BaAgSn (#187) was studied in r²SCAN, where its calculated density equals 6.51 g/cm3, its cohesive energy of the solid equals 3.26 eV per atom and its density of states at the Fermi level equals 0.23 per eV per atom.